Simulation summary

| compound | case | functional | remark | result |
|---|---|---|---|---|
| Si(111) with a monolayer of H (one on each outermost Si atom) | etch step (*Si)3Si• + CH3Cl(g) → (*Si)3SiCl + CH3(g) (the dangling bond taking Cl from CH3Cl), 1.15 nm² slab model | transition-state theory on HSE06-D3(BJ)//r2SCAN+rVV10 | this method missed its lab check on barriers; semilocal DFT tends to lower or remove radicals' barriers | decadic logarithm of the barrier-crossing frequency per vacant site in s⁻¹ from the gas at 1 Torr and 25 °C 0.1; decadic logarithm of the barrier-crossing frequency per vacant site in s⁻¹ from the gas at 1 Torr and 250 °C 1.6; decadic logarithm of the barrier-crossing frequency per vacant site in s⁻¹ from the gas at 1 Torr and 600 °C 2.7; log10 k (k in s⁻¹, reaction from the adsorbed state, 25 °C) 5.6; log10 k (k in s⁻¹, reaction from the adsorbed state, 250 °C) 8.5; log10 k (k in s⁻¹, reaction from the adsorbed state, 600 °C) 10.1 |
| densified non-crystalline SiO2 | one NO molecule, most stable site in a single supercell, center 2.85 Å from the nearest unperturbed host atom, shortest guest–host distance d(N–O) = 2.70 Å, static | r2SCAN+rVV10 | the glass is a bond-switching model; the search can miss sites where the gas takes an electron or reacts | highest harmonic normal-mode frequency of the gas species with the glass network fixed 1960 cm⁻¹; 2nd highest guest harmonic frequency in the frozen-host approximation 190 cm⁻¹; harmonic vibrational frequency of the guest's 3rd highest mode with the glass atoms frozen 120 cm⁻¹; harmonic wavenumber ν̃ of the 4th highest guest mode in a rigid glass matrix 110 cm⁻¹; harmonic wavenumber ν̃ of the 5th highest guest mode in a rigid glass matrix 90 cm⁻¹; harmonic wavenumber ν̃ of the 6th highest guest mode in a rigid glass matrix 70 cm⁻¹ |
| pristine NiAl (110) facet | O atom (bonded to C, and to Al of the surface) of intact adsorbed CF3COOH, at a coverage of 1.08/nm² | RPBE ΔSCF on r2SCAN+rVV10 geometries | not checked against measurements | O 1s BE shift (after adding the work function of the surface without adsorbates, reference: O attached to C in CF3COOH vapor) -3.87 eV |
| amorphous phase of In-Ga-Zn-O with 1:2:1 cation stoichiometry | O atom (of a hydroxyl; neighbours Ga at 1.87 Å (which has 4 O), In at 2.21 Å (6 O), Zn at 2.30 Å (5 O); H at 0.977 Å; 0.98 Å from the defect) at interstitial H (charge +1; as a hydroxyl; nearest metals Ga at 2.4 Å, Zn at 2.7 Å, In at 2.7 Å, Ga at 2.8 Å and In at 3.0 Å) | LAK ΔSCF on r2SCAN geometries | a learned potential made the glass; without the cell's charged background, about 0.2 eV higher per unit of positive charge | ΔEB(O 1s) with respect to the pristine-film O average 2.46 eV |